compound	space group	case	functional	result
MoCuBa2Se6	I4/m, no. 87	-	PET-OMat-S (machine-learned potential)	shear modulus (VRH average) 15.82 GPa; isotropic Young's modulus in the Voigt–Reuss–Hill (VRH) scheme 42.44 GPa; C11 113.3 GPa; C12 37.55 GPa; C13 25.50 GPa; C33 44.77 GPa
Si2CO6	C2, no. 5	-	MACE-MPA-0 (machine-learned potential)	shear modulus (VRH average) 68.36 GPa; isotropic Young's modulus in the Voigt–Reuss–Hill (VRH) scheme 163.5 GPa; Poisson's ratio νH in the Hill approximation 0.196; longitudinal sound speed in the polycrystalline material 8.000 km/s; polycrystalline transverse sound velocity 4.919 km/s; elastic-constant Debye temperature TD 732.9 K
InGa3As3Sb	Cm, no. 8	-	GFN1-xTB (tight binding)	shear modulus (VRH average) 23.51 GPa; isotropic Young's modulus in the Voigt–Reuss–Hill (VRH) scheme 62.32 GPa; Poisson's ratio νH in the Hill approximation 0.325; HV (empirical estimate) 3.550 GPa; longitudinal sound speed in the polycrystalline material 4.071 km/s; polycrystalline transverse sound velocity 2.072 km/s
Ga2InP3	P3m1, no. 156	-	DFT (PBE)	shear modulus (VRH average) 42.05 GPa; isotropic Young's modulus in the Voigt–Reuss–Hill (VRH) scheme 104.8 GPa; C11 129.7 GPa; C12 39.73 GPa; C13 33.85 GPa
Pd3Fe	Pm-3m	on the lattice of Ni3Fe	EAM (force field)	shear modulus (VRH average) 97.71 GPa; isotropic Young's modulus in the Voigt–Reuss–Hill (VRH) scheme 275.2 GPa; C11 548.0 GPa; C12 477.2 GPa; C44 187.1 GPa; Poisson's ratio νH in the Hill approximation 0.408
Sb2GaP2As	Imm2	-	DFT (PBEsol)	shear modulus (VRH average) 27.03 GPa; isotropic Young's modulus in the Voigt–Reuss–Hill (VRH) scheme 70.39 GPa
Ni2PtCo	C2/m, no. 12	-	PET-OMat-S (machine-learned potential)	shear modulus (VRH average) 94.64 GPa; isotropic Young's modulus in the Voigt–Reuss–Hill (VRH) scheme 241.4 GPa; Poisson's ratio νH in the Hill approximation 0.276; longitudinal sound speed in the polycrystalline material 4.912 km/s; polycrystalline transverse sound velocity 2.734 km/s; elastic-constant Debye temperature TD 394.0 K
GaInSb2	P3m1, no. 156	-	PET-OMat-S (machine-learned potential)	shear modulus (VRH average) 20.94 GPa; isotropic Young's modulus in the Voigt–Reuss–Hill (VRH) scheme 53.31 GPa; C11 68.30 GPa; C12 27.87 GPa; C13 19.27 GPa; C33 82.87 GPa